{"formula": "Si2N2O", "sg": "Cmc21", "case": "P on Si's site, net spin 1 μB at charge 0 and 0 μB at charge -1", "xc": "HISS + one-dimensional multiphonon theory with HSE06 coupling", "remark": "one charge is never the lowest (negative U); it has rearranged away from the named sites; one vibration describes it poorly; such values missed their lab check badly, and real capture can be far faster", "electron capture cross section by direct multiphonon emission at 300 K for the defect in charge state 0 [cm²]": 9.6e-15}